Simulation summary

At the HSE06 on r2SCAN geometries level, the (111) nanotwin three interplanar spacings thick in boron monophosphide [F4̄3m, no. 216] (for the pair of bounding faces) (remark: not checked against measurements) shows a fault energy per unit area of 42.8 mJ/m².
According to optB88-vdW//rev-vdW-DF2, Ru(101̄1) slab with a CH₃O adsorbate layer (surface cell area 0.93 nm²) has a ΔEf per adsorbate at θ = 1.1 nm⁻² (ref. CH₄(g), H₂O(g), H₂(g)) of 0.01 eV, a ΔEf per adsorbate at θ = 3.2 nm⁻² (ref. CH₄(g), H₂O(g), H₂(g)) of 0.18 eV, a ΔEf per adsorbate at θ = 4.3 nm⁻² (ref. CH₄(g), H₂O(g), H₂(g)) of 0.23 eV, a ΔEf per adsorbate at θ = 6.5 nm⁻² (ref. CH₄(g), H₂O(g), H₂(g)) of 0.27 eV, a ΔEf per adsorbate at θ = 7.6 nm⁻² (ref. CH₄(g), H₂O(g), H₂(g)) of 0.33 eV and a ΔEf per adsorbate at θ = 8.6 nm⁻² (ref. CH₄(g), H₂O(g), H₂(g)) of 0.41 eV.
At the r2SCAN+rVV10 level, one rhodium atom on free-standing monolayer 1H-WS₂ with one tungsten vacancy (remark: this method missed its lab check) shows an adsorption energy at the most stable site, relative to the isolated atom (positive = bound) of 8.84 eV, a transition-state energy relative to the isolated atom, for passage through the sheet of -5.06 eV, an energy relative to bulk Rh at its deepest site of -3.05 eV, a transition-state energy for passing through the sheet, relative to bulk Rh of 0.73 eV, a most favourable site energy, adatom on the perfect sheet taken as zero of -6.16 eV and an energy relative to an adatom on the pristine sheet at the transition state for passing through of -2.39 eV.
At the r2SCAN+rVV10 level, the reaction B-O + H2O → B-OH + H-O of one molecule with one B-O bond in BSG (Si₃₀B₈O₇₂, B:Si = 4:15) (at one 1.37 Å bond picked for a low product, with the attacked B bonded to 3 O, and the leaving O to 2 B at an angle of 130° to the bond, at the transition state) (remark: the glass is a bond-switching model) shows a QTAIM charge of the attacked B center of 2.44 e, a q_Bader(leaving O) of -1.54 e, a Bader charge on the O atom of the molecule of -1.34 e and an AIM charge on the hydrogen atom being transferred of 0.65 e.